First-principles data

monolayer-H-covered Ru(0001) (fcc hollow sites) versus amorphous SiO2 with 4.1 OH per nm², initial uptake of MoOCl4 with no inhibitor, p_precursor = 10 Pa / transition-state theory on r2SCAN+rVV10 (no better than guessing on published processes) (remark: this method missed its lab check on sticking probabilities; first steps on ideal surfaces, not a film's selectivity; one patch of a glass that a learned potential made; the limits are for a further step that takes 1 s or no time; the slab has a lower form; this approach missed its lab check on selectivity; uptake on H-covered Ru may be too low) / lower bound of log₁₀(rA/rB) with A = H-covered Ru and B = SiO2 at 250 °C -10.1 / lower bound of log₁₀(rA/rB) with A = H-covered Ru and B = SiO2 at 400 °C -10.5 / lower bound of log₁₀(rA/rB) with A = H-covered Ru and B = SiO2 at 550 °C -10.6 / upper limit of the log₁₀ uptake-rate ratio, H-covered Ru to SiO2, at 250 °C 0.7 / upper limit of the log₁₀ uptake-rate ratio, H-covered Ru to SiO2, at 400 °C 0.7 / upper limit of the log₁₀ uptake-rate ratio, H-covered Ru to SiO2, at 550 °C 0.8